First-principles data

Y2TaNbPb2 (P-4m2) by PET-MAD-S 1.6 (machine-learned potential) => frequency of the lowest Γ-point optical mode (negative values denote imaginary frequencies) 56.08 1/cm
Pt2NiIrAl6 (P3m1) by MACE-MPA-0 (machine-learned potential) => frequency of the lowest Γ-point optical mode (negative values denote imaginary frequencies) 67.29 1/cm
C2H6N4Se2 (P21/c) by rVV10 => frequency of the lowest Γ-point optical mode (negative values denote imaginary frequencies) 54.00 1/cm
CdZn6S7 (R3m) by PET-OMat-S+D3(BJ) (machine-learned potential) => frequency of the lowest Γ-point optical mode (negative values denote imaginary frequencies) 31.06 1/cm
CsNaPdSe2 (Imm2) by PBEsol => frequency of the lowest Γ-point optical mode (negative values denote imaginary frequencies) 34.96 1/cm
Be2AlGaSi2P6 (P1) by MACE-MPA-0 (machine-learned potential) => frequency of the lowest Γ-point optical mode (negative values denote imaginary frequencies) 104.2 1/cm
C3F6 (P-1), at 1 GPa by HSE06+D3(BJ) => frequency of the lowest Γ-point optical mode (negative values denote imaginary frequencies) 37.42 1/cm
SrTiIrAl (F-43m) by PBEsol => frequency of the lowest Γ-point optical mode (negative values denote imaginary frequencies) 121.0 1/cm, Δn (ne − no) 0.000
Sr2CaMgCl8 (Cmmm) by MACE-MPA-0 (machine-learned potential) => frequency of the lowest Γ-point optical mode (negative values denote imaginary frequencies) 20.28 1/cm
In2AlSb3 (Imm2) by AM05 => frequency of the lowest Γ-point optical mode (negative values denote imaginary frequencies) 44.21 1/cm
Li2CdSn (F-43m) by LDA => frequency of the lowest Γ-point optical mode (negative values denote imaginary frequencies) 134.8 1/cm
Ni5In2Pb (I4/mmm) by PET-OMat-S (machine-learned potential) => frequency of the lowest Γ-point optical mode (negative values denote imaginary frequencies) -65.02 1/cm